{"compound": "zircon-type YAsO4", "space_group": "I41/amd", "method": "hybrid DFT (HSE06)", "high-frequency relative permittivity": 3.19, "lowest optical phonon frequency ω_opt(Γ) [cm⁻¹]": 103, "highest zone-centre phonon wavenumber with the longitudinal-optical (LO) correction [cm⁻¹]": 954}